First-principles data

HfZrV2O8 (C222) | PBEsol | largest spin moment on one atom 0.989 μB